Simulation summary

| compound | symmetry | theory | net magnetic moment μ [Bohr magnetons per atom] |
|---|---|---|---|
| Sr3(CN2)2Te | Pnnm | HSE06 | 0.00 |